1. cesium barium palladium selenide (Cs₅BaPd₉Se₁₂) (Cmme): r²SCAN ΔHf -0.90 eV per atom
2. lead bismuth telluride (PbBiTe₃) (R3m): r²SCAN+rVV10 ΔHf -0.24 eV per atom
3. Mn₄BAs₂ (I4/mcm): r²SCAN ΔHf -0.24 eV per atom
4. CaAsOF₅ (P1): r²SCAN ΔHf -2.77 eV per atom
5. potassium gadolinium scandium oxide (K₃GdSc₂O₆) (C2/m): r²SCAN ΔHf -2.97 eV per atom
6. Re-Co-Os compound Re₂CoOs (Cmcm): r²SCAN ΔHf -0.05 eV per atom
7. HfCdY₂Rb₄O₈ (Cmce): r²SCAN+rVV10 ΔHf -2.68 eV per atom
8. MoTeSe (R3m): rev-vdW-DF2 ΔHf -0.44 eV per atom
9. strontium mercury zinc oxide (Sr₁₁HgZn₂₄O₃₆) (P2/m): HSE ΔHf -1.82 eV per atom
10. Ag3Sn5P6 (I-42m): r²SCAN ΔHf -0.01 eV per atom
11. holmium scandium selenide (Ho₂Sc₃Se₆) (C2/m): r²SCAN ΔHf -2.02 eV per atom
12. zinc beryllium oxide (ZnBeO₂) (Ia3̄d): r²SCAN ΔHf -2.17 eV per atom
13. Al₈Ga₂As₅P₅ (P1): HSE ΔHf -0.63 eV per atom
14. In₅Zn₃LiTe₂Se₉ (C2): r²SCAN+rVV10 ΔHf -0.71 eV per atom
15. MgGeSeCl2 (P3m1): r²SCAN ΔHf -1.36 eV per atom
16. AlMg₂₆SbSe₂₆ (F4̄3m): HSEsol ΔHf -1.33 eV per atom